Ti₄AlGeN₂ (11-20) [P-6m2], 7.4 Å thick film by PET-OMat-S (machine-learned potential) → specific surface energy 2.03 J m-2
RuCoNi (010) [Pmm2], 8.9 Å thick film by MACE-MPA-0 (machine-learned potential) → specific surface energy 2.55 J m-2